[optB88-vdW//r2SCAN+rVV10] methylated a-SiO2 slab modeling SiOCH, bearing 2.8 Si-CH3 groups and 1.4 OH groups per nm², GeH4 adsorbed, 1.45 nm² surface unit cell (remark: not checked against measurements; one patch of a glass that a learned potential made; the slab may have a lower form): molecular adsorption energy (negative if bound) = -0.42 eV
[rev-vdW-DF2//r2SCAN+rVV10] Mo (110), bare, Mo(CO)6 adsorbed on a full inhibitor layer of pivalic acid (bound by tBuCOOH → C5H9O* + O* + ½ H2; 2.6 per nm²), less one molecule per cell,, 1.54 nm² surface unit cell (remark: not checked against measurements): molecular adsorption energy (negative if bound) = -0.70 eV
[r2SCAN+rVV10] bare TiN(100) slab, SiH2I2 adsorbed, 1.16 nm² surface unit cell (remark: not checked against measurements): molecular adsorption energy (negative if bound) = -2.58 eV
[optB88-vdW//r2SCAN+rVV10] W (110), bare, dicarbonyl(methylcyclopentadienyl)(nitrosyl)molybdenum adsorbed on a full inhibitor layer of butanethiol (bound by BuSH → C4H9* + S* + ½ H2; 2.7 per nm²), 1.48 nm² surface unit cell (remark: not checked against measurements): molecular adsorption energy (negative if bound) = -0.94 eV
[HSE06-D3(BJ)//r2SCAN+rVV10] amorphous Si3N4 with 4.3 NH2 and 4.3 NH per 100 Å² of surface, MoOF4 adsorbed on a full inhibitor layer of acetylacetone (enol) (bound by Hacac + NH2* → C5H7O2* + NH3; 3.4 per nm²), 1.16 nm² surface unit cell (remark: not checked against measurements; one patch of a glass that a learned potential made; the slab has a lower form): molecular adsorption energy (negative if bound) = -1.23 eV
[rev-vdW-DF2//r2SCAN+rVV10] (0001) surface of ruthenium with all fcc hollow sites occupied by hydrogen atoms, bis(ethylcyclopentadienyl)ruthenium adsorbed, 1.01 nm² surface unit cell (remark: not checked against measurements): molecular adsorption energy (negative if bound) = -0.84 eV
[r2SCAN+rVV10] amorphous HfO2 film surface with an areal OH density of 6.7/nm², tetrakis(dimethylamido)hafnium adsorbed on a full inhibitor layer of butanethiol (bound by BuSH + OH* → C4H9S* + H2O; 3.3 per nm²), 1.19 nm² surface unit cell (remark: not checked against measurements; one patch of a glass that a learned potential made): molecular adsorption energy (negative if bound) = -0.85 eV
[HSE06-D3(BJ)//r2SCAN+rVV10] amorphous Al2O3 with 7.2 OH per nm², 1,2-ethanedithiol adsorbed, 1.11 nm² cell (remark: not checked against measurements; one patch of a glass that a learned potential made; the slab has a lower form): molecular adsorption energy (negative if bound) = -1.11 eV
[rev-vdW-DF2//r2SCAN+rVV10] Cu (111), bare, trimethylamine adsorbed, 0.88 nm² surface unit cell (remark: this method missed its lab check on desorption): molecular adsorption energy (negative if bound) = -0.80 eV